Simulation summary

Compound & Symmetry & System & Functional & Remark & Computed band gap [eV] & experiment \\
\hline
tungsten(IV) sulfide & - & freestanding sheet & GFN1-xTB (tight binding) & - & 2.16 & - \\
cubic germanium(II) selenide & - & - & PBEsol+SOC & doubtful: so small a gap may close between the k-points & 0.09 & GeSe (orthorhombic, Pnma): band gap 1.16 eV \\
ordered W$_{0.75}$Mo$_{0.25}$O$_3$ & P4/mmm & - & DFT-r2SCAN & - & 0.52 & - \\
ordered Ge$_{1.5}$Si$_{1.5}$N$_4$ & Pm & - & HSE06@PBE & - & 4.58 & - \\